Calculated properties

Task: estimate the DFT (PBEsol) result for Pb7Ge9 [P3m1].
Answer: calculated band gap Eg 0.0 eV